Simulation summary

Crystal & Symmetry & System & Method & Remark & Calculated band gap [eV] & experiment \\
\hline
K$_{2}$Li$_{2}$RhO$_{4}$ & C2/m, No. 12 & - & mTASK & - & 0.00 & - \\
LaNa$_{2}$BiS$_{4}$ & P$\bar{1}$, No. 2 & uniaxially strained by -3% along [001] & HSE06 & - & 3.12 & - \\
Cr$_{3}$C$_{2}$ (chrome carbide) & Cmcm, No. 63 & uniaxially strained by +1.2% along [010] & HSE06 & - & 0.00 & unstrained Cr3C2 (Pnma): band gap = 0 eV (metallic, no gap) \\
Y$_{2}$Cr$_{2}$C$_{3}$ & C2/m, No. 12 & under biaxial strain of +2% in the (001) plane, other dimensions fixed & MS-B86bl & - & 0.00 & - \\
V$_{3}$PtB$_{4}$ & Pmmm, No. 47 & (001) plane strained biaxially by -3% & PBEsol+DMFT & - & 0.00 & - \\
Ga2Al4P5As & P3m1 & - & evGW@r2SCAN & - & 2.19 & - \\
rhombohedral perovskite potassium niobate & - & - & HSE06 & - & 3.89 & - \\
Cs$_{2}$TiF$_{2}$Br$_{4}$ & C2/m, No. 12 & - & vdW-DF-cx & - & 1.45 & - \\
Al3GaGe4Se4 & R-3m & - & HSE06+D3 & - & 1.27 & - \\
LaSeI & Pnma, No. 62 & - & MN12-SX & - & 3.60 & - \\
UGa & Cmmm & started as Cmmm & PBEsol+SOC & - & 0.00 & - \\
Ge$_{4}$SiC$_{3}$ & Pmm2, No. 25 & pressure: 2 GPa & HSE06 & - & 0.49 & - \\
K$_{2}$ScTlCl$_{6}$ & R3, No. 146 & - & HSE06 & - & 4.87 & - \\
ordered MgMnS$_{1.5}$Te$_{0.5}$ & R3m, No. 160 & - & HSE06 & - & 1.79 & - \\
PbZrO$_{3}$ (PZO) & Amm2, No. 38 & +4.5% [100]/[010] shear strain & RS-DDH+SOC & - & 3.63 & - \\
post-perovskite aluminum oxide & - & - & LDA & - & 4.63 & Al2O3 (phase not stated): band gap = 9.0 eV \\
AlSeCl & Pmmn & - & r2SCAN50 & - & 4.57 & - \\
NiAuCuIn & P4$_{2}$/mmc, No. 131 & - & HSE06 & - & 0.00 & - \\
CaHfN$_{2}$ & Pmmn, No. 59 & - & HSE06 & - & 2.83 & - \\
Ti2HfS4Se2 & Cm & - & HSE06+D3(BJ) & - & 0.69 & - \\
HfCoSi & Pnma, No. 62 & - & HSE06 & - & 0.00 & - \\
SiF$_{4}$ (silicon tetrafluoride) & C2/c, No. 15 & - & B3LYP & - & 10.48 & - \\
Li$_{2}$MgCoN$_{2}$ & R3m, No. 160 & - & r²SCAN & not the ground state & 0.20 & - \\
He (helium) & P6$_{3}$/mmc, No. 194 & - & SCAN & - & 19.42 & - \\